Computed values

Q: What does B3LYP-D4/C-PCM give for the aqueous OH⁻ cleavage transition state of the Ga-O bond in the GaCl₂(H₂O)-OGa(OH)₂(H₂O) cluster model of Ga₂O₃ (3 further explicit waters, etchant at 1 mol/L, hydrolysis; at this point: Ga-O breaks)?
A: The internuclear distance of the scissile Ga–O bond to the leaving group is 2.555 Å and the imag. freq. (abs. value) is 74 1/cm.